Calculated properties

tetragonal Zr3Mn2Al (space group P4/mmm); DFT-r2SCAN; hyperbolic window width 0.00 eV; mean imaginary part of the interband dielectric function from 800 to 2500 nm 43
monoclinic MgMn3TiO8 (space group Cm); r2SCAN+U; largest sphere-integrated spin magnetisation 3.31 Bohr magnetons
trigonal Ca2Pd12Si7 (space group P-3); DFT-r2SCAN; plasma frequency 2.75 eV; vF,rms 3.64 ×10⁵ m/s; product of resistivity and mean free path 26.1 ×10⁻¹⁶ Ω m²; lowest plasma frequency ωp 2.34 eV; plasma frequency along the direction where it is highest 3.41 eV; ρ × λ (best axis) 16.7 ×10⁻¹⁶ Ω m²
orthorhombic CsAgSe (space group Cmcm); r2SCAN+rVV10; Cs 5p electron count per atom (filled states) 6.0; occupied Cs 5p band center relative to the valence band maximum -8.35 eV; Ag 4d electron count per atom (filled states) 9.8; occupied Ag 4d band center relative to the valence band maximum -3.77 eV; Se 4p electron count per atom (filled states) 5.1; occupied Se 4p band center relative to the valence band maximum -1.47 eV
monoclinic LaCe3Sm2N6 (space group C2/m); DFT-r2SCAN; ΔHf -1.69 eV/atom
monoclinic C11H14Cl2O (space group P21); r2SCAN+rVV10 shifted to the HSE06 gap; refractive index nb at 589 nm 1.65; refractive index at 589 nm for light polarized at 5° to a 1.67; refractive index at 589 nm approximately along c* 1.78
monoclinic TaNb2Se6 (space group C2/m); r2SCAN+rVV10; ΔHf -0.95 eV/atom
monoclinic CaPtP2 (space group P2/m); DFT-r2SCAN; interband imaginary permittivity ε″ at 0.5 eV 4.8; interband imaginary permittivity ε″ at 0.75 eV 3.7; interband imaginary permittivity ε″ at 1 eV 3.6; interband imaginary permittivity ε″ at 1.25 eV 5.6; interband imaginary permittivity ε″ at 1.5 eV 13; interband imaginary permittivity ε″ at 2 eV 13
orthorhombic Gd6Co2Al (space group Immm); DFT-r2SCAN; Gd 5d electron count per atom (filled states) 2.2; mean energy of the filled gadolinium 5d states measured from the Fermi level -1.51 eV; Gd 4f electron count per atom (filled states) 7.0; mean energy of the filled gadolinium 4f states measured from the Fermi level -5.34 eV; Co 3d electron count per atom (filled states) 7.8; mean energy of the filled cobalt 3d states measured from the Fermi level -2.02 eV
monoclinic Ta3Rh7 (space group C2/m); DFT-r2SCAN; atomic volume 14.8 Å³/atom
tetragonal CrPt6Al (space group P4/mmm); DFT-r2SCAN; real permittivity ε′ at 633 nm -0.71; ε2 at 633 nm 29
tetragonal HfPd12In3 (space group P4/mmm); DFT-r2SCAN; elastic modulus c11 204 GPa; elastic modulus c12 152 GPa; elastic modulus c13 146 GPa; elastic modulus c33 199 GPa; elastic modulus c44 80.0 GPa; elastic modulus c66 81.3 GPa
monoclinic Cu3SnBr2F6 (space group C2/m), tin-119 Mössbauer spectra; DFT-r2SCAN; Sn IS vs. CaSnO3 or SnO2 -0.16 mm/s; tin quadrupole splitting Δ 1.00 mm/s; EFG tensor eigenvalue Vzz for Sn -12.0 ×10²¹ V/m²; η of the EFG at Sn 0.06
monoclinic NaPb2CrCl8 (space group P2/m); r2SCAN+U+rVV10; conduction-band effective mass 5.70 m_e
antiperovskite Ni3ZnN; DFT-r2SCAN; mean net atomic charge of Ni from Bader analysis 0.32 e; mean net atomic charge of Zn from Bader analysis 0.28 e; mean net atomic charge of N from Bader analysis -1.24 e
tetragonal SrNi2P2 (space group I4/mmm); DFT-r2SCAN; Fermi-level DOS projected onto Sr 4d orbitals (per eV per Sr atom) 0.37; Fermi-level DOS projected onto Ni 3d orbitals (per eV per Ni atom) 0.68; Fermi-level DOS projected onto P 3p orbitals (per eV per P atom) 0.49